First-principles data

Crystal & Case & Theory & Remark & Energy relative to the preferred form with site symmetry m [eV] & Mean NN distance dNN of Br [Å] & Distance from Br to its closest neighboring atom [Å] & Length of the longest bond between bromine and its nearest neighbours [Å] & Distance of Br from the ideal lattice position [Å] \\
\hline
R3m InGaZnO4 with 2.78% of the O atoms replaced by Br (1.4×10²¹ cm⁻³) & crystal with Ga and Zn in separate layers, periodic array of neutral dopants, site beside 1 Ga and 3 Zn, at the undoped r2SCAN lattice, a competing form, moved to the site beside 1 Zn and 3 In, site symmetry m & r²SCAN & not checked against measurements & 0.64 & 2.526 & 2.271 & 2.616 & 0.27 \\